Computed values

[r2SCAN] KGeTe₃ (P-1, No. 2), K-site Rb, site fraction 1/6: substitution energy E_sub = -0.10 eV
[SevenNet-l3i5+D3(BJ) (machine-learned potential)] tetragonal YOCl, F incorporated on the O sublattice (F(O)), substitution level 1/8: substitution energy E_sub = 0.77 eV
[rVV10] NbS3-I (P-1, no. 2), Zr incorporated on the Nb sublattice (Zr(Nb)) (site 1 of 2), substitution level 1/8: substitution energy E_sub = -1.55 eV
[PBEsol] CrTa2B6 (P6/mmm, no. 191), C incorporated on the B sublattice (C(B)) (site 1 of 2), substitution level 1/24: substitution energy E_sub = 2.72 eV
[r2SCAN+rVV10] In2Ba2O5 (C2/m, no. 12), Mg incorporated on the In sublattice (Mg(In)), substitution level 1/8 (remark: doubtful: it includes the strain energy of another functional's geometry): substitution energy E_sub = -0.39 eV
[r2SCAN] Cu2Ni5La5 (C2/m, no. 12), Sr incorporated on the La sublattice (Sr(La)) (11-fold site), substitution level 1/15: substitution energy E_sub = 0.90 eV
[HSE06] K2TaNbO6 (Cm), Mo substituting for Ta, 1 in 4 (remark: doubtful: it includes the strain energy of another functional's geometry): substitution energy E_sub = 4.53 eV
[MS-PBEl] Sn2In2AgAu7 (C2/m, no. 12), Ge incorporated on the Sn sublattice (Ge(Sn)), substitution level 1/4 (remark: doubtful: it includes the strain energy of another functional's geometry): substitution energy E_sub = 0.57 eV
[N12] LaAg9Zn3 (P-1), Cd substituting for Ag (10-fold site), 1 in 18 (remark: doubtful: it includes the strain energy of another functional's geometry): substitution energy E_sub = -0.04 eV
[WC] Hg5CdTe6 (P1, no. 1), Au incorporated on the Hg sublattice (Au(Hg)) (site 3 of 5), substitution level 1/10 (remark: doubtful: it includes the strain energy of another functional's geometry): substitution energy E_sub = 1.16 eV
[PBEsol] BiPd6Zr (P4/mmm, no. 123), Sb incorporated on the Bi sublattice (Sb(Bi)), substitution level 1/4: substitution energy E_sub = -0.61 eV
[PBEsol] Zr2S (P63/mmc), Sn substituting for Zr, 1 in 16: substitution energy E_sub = 0.75 eV
[vdW-DF3-opt2] Ca3SiO (Imma, no. 74), Pt incorporated on the Ca sublattice (Pt(Ca)) (11-fold site), substitution level 1/18 (remark: doubtful: it includes the strain energy of another functional's geometry): substitution energy E_sub = 1.35 eV
[MACE-MPA-0 (machine-learned potential)] Ga4AgSr2Ge3 (C222, no. 21), Al incorporated on the Ge sublattice (Al(Ge)) (4-fold site), substitution level 1/9 (remark: doubtful): substitution energy E_sub = -0.24 eV
[PET-OMat-S (machine-learned potential)] Pd12Sr (Immm, no. 71), Ag incorporated on the Pd sublattice (Ag(Pd)) (site 2 of 3), substitution level 1/24: substitution energy E_sub = -0.19 eV
[HSE06] Ruddlesden-Popper Ba2ZrO4 (I4/mmm), H substituting for O (next to 2 Zr), 1 in 20: substitution energy E_sub = 5.94 eV
[HSE06] AlGa2In3As6 (P2, no. 3), Cd incorporated on the In sublattice (Cd(In)) (site 2 of 2), substitution level 1/6: substitution energy E_sub = 1.16 eV
[r2SCAN] Au3Cu (C2/m), Hg substituting for Au (site 2 of 3), 1 in 24: substitution energy E_sub = 0.35 eV
[vdW-DF-C09] AlAu (Cmcm, no. 63), Ga incorporated on the Al sublattice (Ga(Al)), substitution level 1/12 (remark: doubtful: it includes the strain energy of another functional's geometry): substitution energy E_sub = 0.45 eV
[r2SCAN] tetragonal SiS2, Sn incorporated on the Si sublattice (Sn(Si)), substitution level 1/16: substitution energy E_sub = 1.03 eV
[PBEsol] LaMnIn5 (P4/mmm), Hg substituting for In (12-fold site), 1 in 20: substitution energy E_sub = -0.03 eV
[TM] BiNa2SbO4 (C2, no. 5), N incorporated on the O sublattice (N(O)) (3-fold site), substitution level 1/16 (remark: doubtful: it includes the strain energy of another functional's geometry): substitution energy E_sub = 4.45 eV
[HSE06] Cr2HgO4 (Fd-3m, no. 227), In incorporated on the Hg sublattice (In(Hg)), substitution level 1/4 (remark: doubtful: it includes the strain energy of another functional's geometry): substitution energy E_sub = -1.22 eV
[r2SCAN] In9Cu11 (P2/m, no. 10), Zn incorporated on the In sublattice (Zn(In)) (site 1 of 5), substitution level 1/18: substitution energy E_sub = -0.26 eV